{"compound": "MnCu₃Al₄", "space_group": "P4/mmm", "method": "HSE", "remark": "doubtful: it includes the strain energy of another functional's geometry", "formation enthalpy [eV atom⁻¹]": -0.16}
{"compound": "Ta₃Nb₃Pt₂", "space_group": "R32", "method": "HSE", "remark": "doubtful: it includes the strain energy of another functional's geometry", "formation enthalpy [eV atom⁻¹]": -0.51}
{"compound": "HfPtPd₂", "space_group": "Cmcm", "method": "HSE", "remark": "doubtful: it includes the strain energy of another functional's geometry", "formation enthalpy [eV atom⁻¹]": -1.10}
{"compound": "InGa5TeSe2S3", "space_group": "Cm", "method": "rev-vdW-DF2", "formation enthalpy [eV atom⁻¹]": -0.56}